Computed values

Calculations on ordered NbS$_{1.5}$Te$_{0.5}$ (space group P3m1, no. 156) with PBE+D3(BJ) (remark: doubtful) yield a density of states N(E) averaged over approximately E$_F$ ± 0.4 eV of 0.759 states/eV per atom.

With DFT (PBE), we obtain for Ga substituting for Sn in Mn3Sn (space group P63/mmc) (1 in 6) (remark: doubtful) a density of states N(E) averaged over approximately E$_F$ ± 0.4 eV of 1.087 states/eV per atom and a spin polarization P close to the Fermi level of 24.53 %.

Calculations on a neutral vacant C site (Va$_\text{C}$) in Ge$_3$Si$_2$C (space group P3m1, no. 156) (24-atom cell) with optB88-vdW yield a density of states N(E) averaged over approximately E$_F$ ± 0.4 eV of 0.195 states/eV per atom.

Calculations on A15 V3Si (space group Pm-3n) with DFT (PBEsol) (remark: doubtful: the average over energy may be far from the value at the Fermi level itself, and can even change the other way) yield a density of states N(E) averaged over approximately E$_F$ ± 0.4 eV of 1.171 states/eV per atom.